First-principles data

trigonal platinum diselenide (0001) covered by D022 NbGa3(001); r²SCAN+rVV10; work per unit area to separate the interface into two free surfaces: 1.11 J m-2; shortest nearest-neighbor distance across the interface: 2.59 angstrom; junction contact potential: -0.54 eV
pyrite-type ruthenium ditelluride (111) covered by trigonal CaCd2As2(0001); r²SCAN+rVV10; work per unit area to separate the interface into two free surfaces: 1.14 J m-2; shortest nearest-neighbor distance across the interface: 2.73 angstrom; interface dipole (ID): -0.99 eV
interface between silver(111) and rutile-type titanium dioxide (101); r²SCAN+rVV10 (remark: this method failed a lab check: a work of adhesion's change between two substrates); reversible work per unit area to separate the interface into two free surfaces: 0.75 J m-2; work of adhesion (capped at twice the metal surface energy): 0.75 J m-2; Young–Dupré contact angle: 113 °
P21/c MoO2(010) on P63/mmc Ti2AlN(0001); r²SCAN+rVV10; work per unit area to separate the interface into two free surfaces: 4.31 J m-2; shortest nearest-neighbor distance across the interface: 1.87 angstrom; junction contact potential: 1.36 eV
orthorhombic calcium orthostannate (111) covered by cubic tantalum nitride (100); r²SCAN+rVV10 (remark: this method failed a lab check: work of separation); work per unit area to separate the interface into two free surfaces: 2.40 J m-2
P-421c Pd4Se(100) on P-62m Pt2Ge(10-10); r²SCAN+rVV10; work per unit area to separate the interface into two free surfaces: 3.25 J m-2; shortest nearest-neighbor distance across the interface: 2.38 angstrom; junction contact potential: -0.29 eV
interface between lead(111) and C54-type titanium disilicide (111); r²SCAN+rVV10; reversible work per unit area to separate the interface into two free surfaces: 0.95 J m-2; work of adhesion (capped at twice the metal surface energy): 0.93 J m-2; Young–Dupré contact angle: 0 °; vertical distance across the interface: 2.27 angstrom
interface between platinum(001) and iridium oxide (100); r²SCAN+rVV10; reversible work per unit area to separate the interface into two free surfaces: 2.63 J m-2; work of adhesion (capped at twice the metal surface energy): 2.63 J m-2; Young–Dupré contact angle: 87 °; vertical distance across the interface: 1.38 angstrom
orthorhombic Sr2Sn(100) covered by monoclinic niobium pentoxide (100); r²SCAN+rVV10; work per unit area to separate the interface into two free surfaces: 1.20 J m-2; shortest nearest-neighbor distance across the interface: 2.41 angstrom; interface dipole (ID): 2.48 eV
hexagonal InGaO3(0001) covered by monoclinic molybdenum dioxide (100); r²SCAN+rVV10 (remark: this method failed a lab check: work of separation); work per unit area to separate the interface into two free surfaces: 1.52 J m-2
cubic indium antimonide (100) covered by tetragonal Rb2HgO2(001); r²SCAN+rVV10; work per unit area to separate the interface into two free surfaces: 0.19 J m-2; shortest nearest-neighbor distance across the interface: 3.82 angstrom; interface dipole (ID): -0.71 eV
β-ThCl4(001) covered by tetragonal zirconium trialuminide (001); r²SCAN+rVV10 (remark: this method failed a lab check: work of separation); work per unit area to separate the interface into two free surfaces: 0.52 J m-2